First-principles data

crystal & symmetry & system & functional & remark & result \\
\hline
SrB₂C₂ & I4/mcm, No. 140 & - & PET-MAD-S 1.6 (machine-learned potential) & - & bulk modulus 134 GPa \\
Ca₆SnS₈ & Fm3̄m, No. 225 & - & HSE06 hybrid DFT & doubtful: it includes the strain energy of another functional's geometry & energy of formation -1.92 eV/atom \\
CaMgAl & Imma, No. 74 & - & MS2 & - & density of states within about 0.2 eV of the Fermi level 0.555 states/eV per atom \\
CaTiNi₂ & P4/mmm, No. 123 & - & HSE06 hybrid DFT & - & density of states within about 0.2 eV of the Fermi level 0.508 states/eV per atom; mean Fermi velocity 3.849 10⁵ m/s \\
Ag5Cu3 & P4/mmm & - & DFT (PBEsol) & doubtful: two programs disagree under PBEsol & volume 14.7 Å³/atom \\
LiInGeF6 & P312 & - & r²SCAN+SOC & - & mean electron mass 0.83 m_e \\
In₃Ga₃SSe₅ & Cm, No. 8 & - & MS0 & - & hole mass (harmonic mean over directions) 0.321 m_e \\
Pb3SnS3Se & R3m & - & DFT (PBEsol) & - & energy of formation -0.53 eV/atom \\
CoCrF₆ & R3̄, No. 148 & fixed CoWF₆ cell & DFT (PBEsol) & - & mean distance to the nearest neighbour 1.883 Å; mean distance from the Cr site to its 6 nearest neighbours 1.871 Å \\
Te4AsP3Se2 & Cm & - & B1WC & doubtful: it includes the strain energy of another functional's geometry & energy of mixing from Te2As2Se and Te2P2Se in the R-3m structure 3.332 meV/atom \\
ZrTaC₂ & P4mm, No. 99 & - & PET-OMAD-S (machine-learned potential) & - & volume 11.7 Å³/atom \\
Ni₃SbSn₂ & P6/mmm, No. 191 & - & DFT-LDA & doubtful: it includes the strain energy of another functional's geometry & energy of formation -0.23 eV/atom \\
Pd3Ni3GeSi2 & P-6 & - & BEEF-vdW & - & volume 13.3 Å³/atom \\
Sc₂Pt₃Al & R3̄m, No. 166 & - & rMS-RPBEl & - & volume 16.9 Å³/atom \\
SrNiCuSi & P6̄m2, No. 187 & - & r2SCAN meta-GGA & - & resistivity from phonons at 300 K (in the basal plane) 9.038 μΩ cm; resistivity from phonons at 300 K (along c) 167.5 μΩ cm; electron-phonon coupling constant λ 0.298; electrons' mean free path at 300 K 9.950 nm \\
zinc blende magnesium selenide & F4̄3m, No. 216 & biaxial ε∥ = -1.5%, (001) plane & r²SCAN+D3(BJ) & - & static permittivity 6.5 \\